Simulation summary

1. tetragonal GeBi2S2Te2 [I-4m2, no. 119], at p = 4 GPa: PBEsol volume change -6.600 %
2. trigonal GeSi5C6 [P31m, no. 157], ε_biax = +0.5% in the (10-10) plane: LDA hole conductivity effective mass (directional harmonic mean) 0.698 m0, elastic strain energy 0.909 meV per atom, average in-plane stress (σxx + σyy)/2 (tensile > 0) 2.808 GPa
3. tetragonal TaScPb2O6 [P4/mmm, no. 123]: PBE (remark: doubtful) hole conductivity effective mass (directional harmonic mean) 0.516 m0
4. hexagonal NbP [P6_3/mmc, no. 194], NiAs-type starting geometry: AM05 cell volume per atom 15 Å3/atom